Fe14CoSi in Cmmm, neutral Fe vacancy (site 1 of 6), 32-atom cell, from the pure elements by PET-OMat-S (machine-learned potential) → formation energy E_f 2.20 eV
Sr5MgIn4 in P4/mmm, No. 123, (110) slab, 5.7-Å-thick slab by HSE12s (remark: doubtful: it includes the strain energy of another functional's geometry) → γ_surf 0.53 J m⁻²
Hf2PdNi3Al2 in P3m1, No. 156 by MS-B86bl → electronic DOS in a window of about ±0.2 eV centered on the Fermi energy 0.584 states/eV per atom
NbW3Mo in Fmm2, No. 42, (010) slab, 9.0-Å-thick slab by PBEsol → γ_surf 3.28 J m⁻²
ordered Sn0.25Ge0.75Se2 in C2, No. 5 by PBEsol → bulk modulus 17 GPa
Ag2CdSiS4 in Pmn21, Sb substituting for Si, 1 in 4 by AM05 (remark: doubtful: it includes the strain energy of another functional's geometry) → substitution energy E_sub 2.50 eV
Cs2TlTiCl6 in R-3, No. 148, neutral cesium vacancy (VCs), calculated in a cell of 30 atoms by r2SCAN50 (remark: doubtful) → calculated largest energy gap near the Fermi level 3.551 eV
Zr2FePd9 in P4/mmm, No. 123, tantalum substituting for zirconium (TaZr), substitution level 1/4 by r²SCAN → substitution energy E_sub 1.42 eV
Tl2ReCl2Br4 in C2/m, No. 12, (001) slab, 11.8-Å-thick slab by HLE16 (remark: not the ground state) → calculated band gap Eg 2.05 eV
Ba2SrAl2As4 in C2/m, No. 12 by PBEsol (remark: doubtful: the gap is so narrow that the bands may be crossed or inverted) → calculated minimum direct band gap 0.161 eV
Ca3Mg4Sc in P4/mmm, No. 123 by PBEsol → lattice parameter along the a axis 3.759 Å, length of lattice vector c 15.93 Å
vanadium(III) fluoride (VF3) in Pm-3m, No. 221, neutral vanadium interstitial, calculated in a cell of 32 atoms by r2SCAN-L → electronic DOS in a window of about ±0.4 eV centered on the Fermi energy 0.688 states/eV per atom, spin polarization ratio near the Fermi energy 100 %, total magnetization of the cell 21 Bohr magnetons, maximum spin magnetic moment on a single atom 2.851 Bohr magnetons
Cd4HgTe5 in I-4m2 by MACE-MPA-0 (machine-learned potential) → bulk modulus 34 GPa
BaPbI in R-3m, No. 166, two-dimensional crystal, 2L by r2SCAN+D3(BJ) → calculated band gap Eg 0.00 eV
In2V2O7 in C2/m by PBEsol → V/N 13.3 Å3/atom
YFe2Ga2C in P4/mmm, No. 123, lutetium substituting for yttrium (LuY), substitution level 1/4 by PET-OMAD-S (machine-learned potential) → substitution energy E_sub 0.55 eV
MoGa3 in P4_2/mnm, No. 136 by r2SCANh → calculated largest energy gap near the Fermi level 0.629 eV, calculated E_gap (HOMO-LUMO) 0.629 eV
Sc2ZrS3 in P63/mmc, neutral S vacancy (next to 6 Sc), 36-atom cell, from the pure elements by r²SCAN → formation energy E_f 4.18 eV
CuZnGaS3 in Cm, No. 8 by r2SCAN+D4 → hole eff. mass (directional harmonic avg.) 0.517 m₀
Cu3FeS4 in I-42m, No. 121 by PBEsol+DMFT → long-time d-shell moment in the paramagnet (maximum over sites) 1.695 Bohr magnetons, largest instantaneous d-shell moment m_inst 2.363 Bohr magnetons
ordered Cd0.75Hg0.25S0.5Te0.5 in P3m1, No. 156, (11-20) slab, 8.7-Å-thick slab by BEEF-vdW → CBM depth below vacuum 4.35 eV
germanium(IV) sulfide (GeS2) in P2_1/c, No. 14 by PBEsol+D3(BJ) (remark: doubtful: it includes the strain energy of another functional's geometry) → formation energy -0.42 eV per atom; vs observed: GeS2 (phase not stated): formation enthalpy = -125.4 kJ/mol, or -0.4332 eV/atom (298 K)
Mg6AuGa in I4/mmm, No. 139, (100) slab, 9.8-Å-thick slab by r²SCAN → γ_surf 0.67 J m⁻²
Ba3UAgS6 in R-3c, No. 167, protactinium substituting for uranium (PaU), substitution level 1/4 by HSE06 (remark: doubtful: the k-points may have missed a band edge, or a crossing of bands) → calculated largest energy gap near the Fermi level 2.924 eV, calculated E_gap (HOMO-LUMO) 2.924 eV
Mg3La4Sc in P4/mmm, (110) surface, 5.5 Å film by HSE06 → calculated band gap Eg 0.00 eV
TiV5 in C2/m, No. 12, (110) slab, 7.3-Å-thick slab by PBEsol → work function φ 3.93 eV
Rb3LaCl6 in R-3, No. 148, hafnium substituting for lanthanum (HfLa), substitution level 1/4 by r²SCAN → lattice parameter along the a axis 8.201 Å, length of lattice vector c 18.98 Å, average of the 6 shortest interatomic distances from the doping site 2.545 Å, change in cell volume per atom -3.601 %
Ta2NbC3 in Cmcm, (001) surface, 8.9 Å film by r²SCAN → electronic DOS in a window of about ±0.2 eV centered on the Fermi energy 0.309 states/eV per atom
ZrPbO4 in I41/a, (110) surface, 7.4 Å film by HSE06 → ionization potential 7.23 eV
Rb2Cu2ZrS4 in C2/m, (010) surface, 7.6 Å film by r²SCAN → ionization potential 4.18 eV
americium phosphide (AmP) in Fm-3m, No. 225, (110) slab, 8.0-Å-thick slab by PBEsol+SOC → electronic DOS in a window of about ±0.2 eV centered on the Fermi energy 1.748 states/eV per atom, maximum spin magnetic moment on a single atom 5.945 Bohr magnetons, largest single-atom μ_orb (magnitude) 1.144 Bohr magnetons
rhombohedral barium bismuthate in R-3, Al atom occupying a Bi lattice site (site 1 of 2), 1 out of 8 by vdW-DF-cx (remark: doubtful: it includes the strain energy of another functional's geometry) → substitution energy E_sub -3.51 eV